With r2SCAN, we obtain for Ti3InO (Pm-3m) an average DOS within approximately ±0.4 eV of the Fermi level of 0.785 states/eV per atom, a spin polarization around the Fermi energy of 19.51 % and a maximum site-projected spin moment of 0.653 μ_B.
With PBEsol, we obtain for Sc3TiGa2Co6 (Immm) an average DOS within approximately ±0.4 eV of the Fermi level of 0.573 states/eV per atom, a modulus of rigidity (Hill average) of 69.87 GPa, a Young's modulus (Voigt–Reuss–Hill average) of 183.5 GPa, a highest phonon frequency at q = 0 for the cell used in the calculation of 338.9 cm⁻¹, a formation energy referenced to the Fm-3m phases of ScTiCo2 and ScGaCo2 of -1.825 meV/atom and a Poisson's ratio (Hill) of 0.313.
Calculations on PbHg2Sn3S6 (P-31m) with vdW-DF3-opt2 yield an average DOS within approximately ±0.4 eV of the Fermi level of 0.272 states/eV per atom and a highest phonon frequency at q = 0 for the cell used in the calculation of 277.6 cm⁻¹.
Calculations on PbSnPt2 (P-6m2) with MS-B86bl yield an average DOS within approximately ±0.4 eV of the Fermi level of 0.408 states/eV per atom and a formation energy referenced to the P63/mmc phases of PtSn and PtPb of 14.25 meV/atom.